Simulation summary

| compound | symmetry | system | theory | remark | result |
|---|---|---|---|---|---|
| PZT 50/50 | No. 160 | Mo on the Zr site (Mo_Zr), Δμi = 0 for all elements, relative to the elemental phases | r²SCAN with HSE06 band edges | not checked against measurements | defect formation energy with EF halfway between the VBM and CBM 4.05 eV; preferred defect charge q with the electron chemical potential at mid-gap 2 e |
| alpha-Si3N4 | P31c | Ga on Si's site, on the 6c site with 4 N neighbours at a mean 1.73 Å, with the pure elements as reservoirs | HSE06 | not checked against measurements | defect formation energy with EF halfway between the VBM and CBM 1.68 eV; preferred defect charge q with the electron chemical potential at mid-gap -1 e; defect formation energy at the valence band maximum (q = 0) 3.98 eV; defect formation energy at the valence band maximum (q = -1) 4.75 eV |
| B4 zinc(II) oxide | - | Mg on the Zn site (Mg_Zn), Δμi = 0 for all elements, relative to the elemental phases | r²SCAN with HSE06 band edges | not checked against measurements | defect formation energy with EF halfway between the VBM and CBM -2.47 eV; preferred defect charge q with the electron chemical potential at mid-gap 0.00 e |
| cubic yttria | No. 206 | Al interstitial (Alᵢ), Δμi = 0 for all elements, relative to the elemental phases | rev-vdW-DF2 with HSE06 band edges | a lower state may be missing; an unsure finite-size correction; not checked against measurements | defect formation energy with EF halfway between the VBM and CBM -0.17 eV; preferred defect charge q with the electron chemical potential at mid-gap 3 e |
| h-BN | P63/mmc | interstitial Zn, with the pure elements as reservoirs | rev-vdW-DF2 with HSE06 band edges | a lower state may be missing; not checked against measurements | defect formation energy with EF halfway between the VBM and CBM 4.14 eV; preferred defect charge q with the electron chemical potential at mid-gap 0.00 e |
| romarchite (stannous oxide) | - | Nb on the Sn site (Nb_Sn), Δμi = 0 for all elements, relative to the elemental phases | r²SCAN+rVV10 with HSE06 band edges | an unsure finite-size correction; not checked against measurements | defect formation energy with EF halfway between the VBM and CBM -0.08 eV; preferred defect charge q with the electron chemical potential at mid-gap 2 e |
| As2Se3 | C2/m | interstitial Cu, with the pure elements as reservoirs | rev-vdW-DF2 with HSE06 band edges | a lower state may be missing; not checked against measurements | defect formation energy with EF halfway between the VBM and CBM 0.44 eV; preferred defect charge q with the electron chemical potential at mid-gap 1 e |
| YAl3N4 | Cm | P on N's site, an ordered alloy, on the 2a site with 4 Al neighbours at a mean 2.02 Å, with the pure elements as reservoirs | HSE06 | not checked against measurements | defect formation energy with EF halfway between the VBM and CBM 0.51 eV; preferred defect charge q with the electron chemical potential at mid-gap 0.00 e; defect formation energy at the valence band maximum (q = 0) 0.51 eV |